First-principles data

When substitutional Sn on the Ti site (SnTi) in anatase (TiO2) is calculated with DFT-HSE06, the distance from the Sn atom to its nearest neighbour, O (charge +2) is 1.97 Å, the displacement of the Sn atom from the lattice site (charge +2) is 0.11 Å, the distance from the Sn atom to its nearest neighbour, O (charge 0) is 2.02 Å and the displacement of the Sn atom from the lattice site (charge 0) is 0.01 Å.